PBEsol gives the (001) surface of orthorhombic FeB in Pnma (7.9-Å-thick slab) a mean NN distance of 1.905 angstrom, a slab thickness d between the centres of the outermost atoms of 6.917 angstrom and a min. internuclear distance of 1.680 angstrom.
PBEsol gives the (001) surface of rutile TiO2 (5.9-Å-thick slab) a mean NN distance of 1.794 angstrom, a slab thickness d between the centres of the outermost atoms of 4.654 angstrom and a min. internuclear distance of 1.773 angstrom.
PBE+D3(BJ) predicts that a 2D sheet of 6R-TaS2 in R3m (2L) has a mean NN distance of 2.467 angstrom, a thickness excluding van der Waals radii of 8.964 angstrom and an avg. interlayer spacing of 5.854 angstrom.
PBEsol predicts that the (10-10) surface of NiCu2Al3 in P-3m1 (14.3 Å film) has a mean NN distance of 2.475 angstrom, a slab thickness d between the centres of the outermost atoms of 13.07 angstrom and a min. internuclear distance of 2.426 angstrom.
PBE gives a (110) slab of AgPb (around 13 angstroms thick, outermost silver swapped out for mercury) a mean NN distance of 3.151 angstrom, a thickness excluding van der Waals radii of 11.41 angstrom and a first-neighbor distance from a substitutional site to the film's host atoms of 3.238 angstrom.
PBE gives the (100) surface of monoclinic CdZn2O3 in C2 (15.3-Å-thick slab) a mean NN distance of 2.008 angstrom, a slab thickness d between the centres of the outermost atoms of 13.57 angstrom and a min. internuclear distance of 1.884 angstrom.
r²SCAN gives the (110) surface of PbSnO3 in Cmcm (9.3 Å film) a mean NN distance of 2.090 angstrom, a slab thickness d between the centres of the outermost atoms of 8.083 angstrom and a min. internuclear distance of 1.958 angstrom.
PBE predicts that the (010) surface of monoclinic SiO2 in Cc (8.8-Å-thick slab) has a mean NN distance of 1.581 angstrom, a slab thickness d between the centres of the outermost atoms of 7.629 angstrom and a min. internuclear distance of 1.535 angstrom.
LDA predicts that the (10-10) surface of trigonal AuAgSn2 in P-3m1 (7.4-Å-thick slab) has a mean NN distance of 2.733 angstrom, a slab thickness d between the centres of the outermost atoms of 5.695 angstrom and a min. internuclear distance of 2.726 angstrom.
rev-vdW-DF2 gives a 2D sheet of rhombohedral Ge2MnTe4 in R3m (layer number N = 1) a mean NN distance of 2.742 angstrom, a thickness excluding van der Waals radii of 10.65 angstrom and an a of 3.980 angstrom.
PBEsol predicts that the (10-10) surface of trigonal HfWN2 in P-3m1 (5.0-Å-thick slab) has a mean NN distance of 2.087 angstrom, a slab thickness d between the centres of the outermost atoms of 3.540 angstrom and a min. internuclear distance of 2.059 angstrom.
rev-vdW-DF2 gives a sheet of C in R-3m (3 layers) a mean NN distance of 1.423 angstrom, a thickness excluding van der Waals radii of 6.904 angstrom and an avg. interlayer spacing of 3.452 angstrom.
PBEsol gives the (010) surface of monoclinic AgGaSeTe in Cm (7.9-Å-thick slab) a mean NN distance of 2.537 angstrom, a slab thickness d between the centres of the outermost atoms of 7.940 angstrom and a min. internuclear distance of 2.421 angstrom.
PBE predicts that the (111) surface of cubic CoCu2 in Fm-3m (12.8-Å-thick slab) (remark: doubtful: the cells may differ in a second way, such as a distortion that only some of them made, so their differences needn't come from the stated change) has a mean NN distance of 2.362 angstrom, a slab thickness d between the centres of the outermost atoms of 9.265 angstrom and a min. internuclear distance of 2.301 angstrom.
PBE gives the (100) surface of tetragonal RuNi2Si6 in I4/mmm (5.8-Å-thick slab) a mean NN distance of 2.328 angstrom, a slab thickness d between the centres of the outermost atoms of 4.037 angstrom and a min. internuclear distance of 2.287 angstrom.
PBE predicts that the (11-20) surface of MgPb in R-3m (8.9 Å film) has a mean NN distance of 3.120 angstrom, a slab thickness d between the centres of the outermost atoms of 7.063 angstrom and a min. internuclear distance of 3.066 angstrom.